First-principles data

BaZnIn (010) surface [#12], 5.0 Å thick by DFT (LDA) => density of states within about 0.2 eV of the Fermi level 0.750 states/eV per atom
SrRh2Sn2 (100) surface [#139], 4.4 Å thick by DFT-HSE06 (remark: doubtful) => density of states within about 0.2 eV of the Fermi level 0.540 states/eV per atom
Nb3Pd2 (101) surface [#139], 5.5 Å thick by r2SCAN+SOC => density of states within about 0.2 eV of the Fermi level 0.996 states/eV per atom
Mn5Fe, (010)-oriented film, approximately 11 Å thick, with Cr on the outermost Mn sites by DFT (LDA) (remark: doubtful) => density of states within about 0.2 eV of the Fermi level 1.400 states/eV per atom, spin polarisation near the Fermi level -3.20 %, largest spin moment on one atom 1.301 μB
SrMgHfPt2 [I-4m2], (100) surface, 4.3 Å film by TM (remark: doubtful) => density of states within about 0.2 eV of the Fermi level 0.920 states/eV per atom
Au4Ag5In [C2/m], (100) surface, 21.7 Å film by r2SCAN+D3(BJ)-ATM (remark: doubtful) => density of states within about 0.2 eV of the Fermi level 0.239 states/eV per atom
NiSbAs [Pmn21], (110) surface, 8.9 Å film by DFT-PBEsol => density of states within about 0.2 eV of the Fermi level 0.228 states/eV per atom
ScTe [#129] by DFT-PBEsol => density of states within about 0.2 eV of the Fermi level 0.625 states/eV per atom, mean Fermi velocity 4.059 10⁵ m/s
HfTiNbN3 [#156] by r2SCAN+SOC => density of states within about 0.2 eV of the Fermi level 0.374 states/eV per atom
MnIr5, (010)-oriented film, approximately 11 Å thick, with Co on the outermost Ir sites by BEEF-vdW => density of states within about 0.2 eV of the Fermi level 1.448 states/eV per atom, spin polarisation near the Fermi level -19.51 %, largest spin moment on one atom 2.412 μB
La2Rh2Bi (100) surface [#127], 11.5 Å thick by DFT-r2SCAN (remark: doubtful) => density of states within about 0.2 eV of the Fermi level 0.636 states/eV per atom
Zr2AgAl2 [P4/mbm], (100) surface, 6.6 Å film by HISS => density of states within about 0.2 eV of the Fermi level 0.780 states/eV per atom
LaRhGe (110) surface [#12], 8.2 Å thick by DFT (LDA) => density of states within about 0.2 eV of the Fermi level 0.884 states/eV per atom
Zr2Zn2GaAl, (11-20)-oriented film, approximately 8 Å thick, with In on the outermost Al sites by DFT-r2SCAN => density of states within about 0.2 eV of the Fermi level 0.553 states/eV per atom
TaCu5 [P4/mmm], (101) surface, 7.8 Å film by r2SCAN+SOC => density of states within about 0.2 eV of the Fermi level 0.429 states/eV per atom
Y3AuAl3Si2 [#189] by DFT-HSE06 => density of states within about 0.2 eV of the Fermi level 0.420 states/eV per atom
VMo [#221] by DFT-HSE06 => density of states within about 0.2 eV of the Fermi level 0.579 states/eV per atom, mean Fermi velocity 7.735 10⁵ m/s
Zr2WSi2 [P4/mbm] by DFT-r2SCAN => density of states within about 0.2 eV of the Fermi level 0.303 states/eV per atom
RuRh3 [I4/mmm], (100) surface, 5.7 Å film by r2SCAN-L => density of states within about 0.2 eV of the Fermi level 1.534 states/eV per atom
ScZrAl [#107] by r2SCAN+SOC => density of states within about 0.2 eV of the Fermi level 0.706 states/eV per atom, mean Fermi velocity 3.615 10⁵ m/s
ordered HfSe1.5Te0.5 [#6], two-dimensional (2D) nanosheet, 2-layer stack by DFT (LDA) => density of states within about 0.2 eV of the Fermi level 0.121 states/eV per atom
RhCoP [#129] by r2SCAN+rVV10 => density of states within about 0.2 eV of the Fermi level 0.730 states/eV per atom
Sc5PdGa4 [P4/mmm] by SG4 => density of states within about 0.2 eV of the Fermi level 0.440 states/eV per atom
CoPtNi2 [I-4m2], (100) surface, 5.4 Å film by DFT-r2SCAN (remark: doubtful) => density of states within about 0.2 eV of the Fermi level 0.950 states/eV per atom
W5As4 (110) surface [#87], 20.3 Å thick by rVV10 => density of states within about 0.2 eV of the Fermi level 0.477 states/eV per atom
MgZrSb, (001) film, about 7 Å thick (on the ordered crystal's own axes), with Y for the outermost Mg by DFT-r2SCAN => density of states within about 0.2 eV of the Fermi level 0.782 states/eV per atom
MgCu3Zn2, (10-10)-oriented film, film thickness ~11 Å by SG4 => density of states within about 0.2 eV of the Fermi level 0.365 states/eV per atom
Ti5NbCo6 [Immm], (010) surface, 9.7 Å film by r2SCAN+rVV10 => density of states within about 0.2 eV of the Fermi level 0.817 states/eV per atom
Ni3Al [Pmmn], (100) surface, 4.0 Å film by DFT-r2SCAN => density of states within about 0.2 eV of the Fermi level 1.498 states/eV per atom
InGa4PSb4 [#160] by DFT-r2SCAN => density of states within about 0.2 eV of the Fermi level 0.045 states/eV per atom
Ca3Cu4Si2 (010) surface [#12], 4.0 Å thick by DFT-HSE06 => density of states within about 0.2 eV of the Fermi level 0.466 states/eV per atom
Ti4N5 [I4/m] by BEEF-vdW => density of states within about 0.2 eV of the Fermi level 0.246 states/eV per atom